Crystal, Space group, Case, Theory, Remark, Result
As2O8SrZr, C2/m, p-type conduction, HSE06 + SOC, -, thermoelectric power at 900 K and a carrier density of 1e+18 cm⁻³ 824 μV/K; thermoelectric power at 900 K and a carrier density of 1e+19 cm⁻³ 625 μV/K; thermoelectric power at 900 K and a carrier density of 1e+20 cm⁻³ 426 μV/K; thermoelectric power at 900 K and a carrier density of 1e+21 cm⁻³ 226 μV/K
LaS3Y, Pnma, absolute temperature 600 K, DFT-r2SCAN, -, frequency at 50% cumulative lattice thermal conductivity 54 cm⁻¹; frequency at 90% cumulative lattice thermal conductivity 144 cm⁻¹
Au3Sb4Y3, I-43d, -, r²SCAN + SOC, "The undoped crystal's own electrons and holes change the coefficient by 10 μV/K or more up to 10¹⁸ per cm³ at 600 K and up to 10¹⁹ at 900 K, and the second set's often at heavier doping and lower temperature too. Those values, of which some even have their sign reversed, hang on the gap, and on giving electrons and holes the same relaxation time. r2SCAN usually makes a gap too narrow. HSE06 gives these bands a gap of 0.86 eV", intrinsic carrier concentration at 600 K 1.5e+17 cm⁻³; intrinsic carrier concentration at 900 K 3e+18 cm⁻³
γ-GaSe, R3m, holes, HSE06 + SOC, -, thermoelectric power at 600 K and a carrier density of 1e+18 cm⁻³ 521 μV/K; thermoelectric power at 600 K and a carrier density of 1e+19 cm⁻³ 325 μV/K; thermoelectric power at 600 K and a carrier density of 1e+20 cm⁻³ 146 μV/K; thermoelectric power at 600 K and a carrier density of 1e+21 cm⁻³ 39 μV/K